DFT results

Formula	Method	Remark	ΔrE for separately adsorbed species [eV]
the reaction SiHCH3* → CH3* + SiH* on Mo(110)	optB88-vdW//rev-vdW-DF2	not checked against measurements	-0.02
elementary step CHNC(CH3)NC* + O* → CNC(CH3)NC* + OH* on Ru(0001)	RPBE//rev-vdW-DF2	not checked against measurements	0.30